First-principles data

At the r²SCAN level, ScTiMn2Cu8Ga4 (I4/mmm, No. 139) shows a formation energy from the elements of -0.23 eV/atom.

At the MACE-MPA-0 (machine-learned potential) level, FePt5Zn4 (P4/mmm, No. 123) shows a formation energy from the elements of -0.50 eV/atom.

At the HSE06 level, RuSi (P63/mmc, No. 194) (remark: doubtful: it includes the strain energy of another functional's geometry) shows a formation energy from the elements of -0.57 eV/atom. In the lab, RuSi (phase not stated) shows a formation enthalpy of -84.098 kJ/mol.

According to RPA@r²SCAN, BiSbSe4 (C2/m, No. 12) (remark: doubtful: it includes the strain energy of another functional's geometry) has a formation energy from the elements of -0.14 eV/atom.